Calculated properties

Si dangling bond (three O back bonds) near the SiO2/Si(001) interface (model 2), 2.6 Å into the amorphous SiO2 from interface 1, Fermi level at the VBM of Si, against H2 molecules by HISS (remark: one site in one model; not checked against measurements) -> formation energy of the defect in charge state 0 relative to the same site passivated by hydrogen 2.06 eV, formation energy of the defect in charge state -1 relative to the same site passivated by hydrogen 3.91 eV
C dangling bond (backed by three Si, a C adatom over a second-layer C) near the interface of nitrided SiO2 on the polar faces of 4H-SiC, 0.4 Å into the amorphous SiO2 from interface 1, the Si face, (0001), of 4H-SiC against nitrided SiO2, Fermi level at the VBM of 4H-SiC, against H2 molecules by HSE06 (remark: one site in one model; not checked against measurements) -> formation energy of the defect in charge state +1 relative to the same site passivated by hydrogen -0.17 eV, formation energy of the defect in charge state 0 relative to the same site passivated by hydrogen 2.36 eV, formation energy of the defect in charge state -1 relative to the same site passivated by hydrogen 5.56 eV
near-interface Ge dangling-bond defect backed by one Ge and two Si at SiO2 on relaxed Si0.25Ge0.75(001), 0.9 Å into the Si0.25Ge0.75 from interface 1, Fermi level at the VBM of Si0.25Ge0.75, against H2 molecules by HISS (remark: one site in one model; not checked against measurements) -> formation energy of the defect in charge state +1 relative to the same site passivated by hydrogen 1.42 eV, formation energy of the defect in charge state 0 relative to the same site passivated by hydrogen 1.06 eV, formation energy of the defect in charge state -1 relative to the same site passivated by hydrogen 1.56 eV
silicon dangling bond back-bonded to three nitrogen atoms near the interface of Si3N4 on polar Al0.25Ga0.75N faces, 1.0 Å into the amorphous Si3N4 from interface 2, the N face, (000-1), of Al0.25Ga0.75N against Si3N4, Fermi level at the VBM of Al0.25Ga0.75N, against H2 molecules by HSE06 (remark: one site in one model; not checked against measurements) -> formation energy of the defect in charge state +1 relative to the same site passivated by hydrogen -1.56 eV, formation energy of the defect in charge state 0 relative to the same site passivated by hydrogen 1.67 eV, formation energy of the defect in charge state -1 relative to the same site passivated by hydrogen 5.11 eV
threefold-coordinated As atom (two Ga neighbors, one Al neighbor, one dangling bond) near the Al2O3/As-terminated GaAs(001) interface, 1.0 Å into the GaAs from interface 2, the lower As-terminated (001) face of GaAs against Al2O3, Fermi level at the VBM of GaAs, against H2 molecules by HSE06 (remark: one site in one model; not checked against measurements) -> formation energy of the defect in charge state +1 relative to the same site passivated by hydrogen -1.07 eV, formation energy of the defect in charge state -1 relative to the same site passivated by hydrogen 1.11 eV
silicon dangling bond back-bonded to three nitrogen atoms near the interface of Si3N4 on polar GaN faces, 1.0 Å into the amorphous Si3N4 from interface 2, the N face, (000-1), of GaN against Si3N4, Fermi level at the VBM of GaN, against H2 molecules by HSE06 (remark: one site in one model; not checked against measurements) -> formation energy of the defect in charge state +1 relative to the same site passivated by hydrogen -1.38 eV, formation energy of the defect in charge state 0 relative to the same site passivated by hydrogen 1.68 eV, formation energy of the defect in charge state -1 relative to the same site passivated by hydrogen 4.91 eV
undercoordinated Si atom with three Si neighbours near the interface of a La-doped HfO2/SiO2 stack on Si(001), 0.7 Å into the Si from interface 4, the lower (001) face of Si against SiO2, Fermi level at the VBM of Si, against H2 molecules by HISS (remark: one site in one model; not checked against measurements) -> formation energy of the defect in charge state +1 relative to the same site passivated by hydrogen 0.77 eV, formation energy of the defect in charge state 0 relative to the same site passivated by hydrogen 1.01 eV, formation energy of the defect in charge state -1 relative to the same site passivated by hydrogen 2.39 eV
N dangling bond (backed by two Si) near the interface of SiO2 on Si3N4 (model 2), 1.2 Å into the amorphous Si3N4 from interface 2, Fermi level at the VBM of amorphous Si3N4, against H2 molecules by HSE06 (remark: one site in one model; not checked against measurements) -> formation energy of the defect in charge state +1 relative to the same site passivated by hydrogen 2.67 eV, formation energy of the defect in charge state 0 relative to the same site passivated by hydrogen 2.78 eV, formation energy of the defect in charge state -1 relative to the same site passivated by hydrogen 4.33 eV